DFT results

Q: What does PET-MAD (a learned potential) give for a Σ5(210) grain boundary in Mo with C for its tight atom?
A: The segregation energy normalized by the number of defects is -2.16 eV, the specific grain-boundary energy is 0.389 J/m^2 and the grain boundary excess volume is 0.416 Å.

Task: estimate the PET-MAD (a learned potential) result for selenium diffusion via O-Si⁴⁺-O around site 128 (Si-O-Si bond angles of 166° and 131°) in amorphous SiO₂ in the presence of an O vacancy.
Answer: reaction energy of the hop -0.307 eV and activation energy for migration 1.51 eV